compound  case  theory  Voronoi spin population of the atom [electrons]
c-Si  substitutional C atom paired with a substitutional Zn atom, charge 0, spin 1, about C3v symmetry, nucleus: Si with 4 Si at 2.35 to 2.37 Å, 2.35 Å from the atom with the most spin, mean of 3 alike  DD-PBE0 on HSE06 geometries  0.010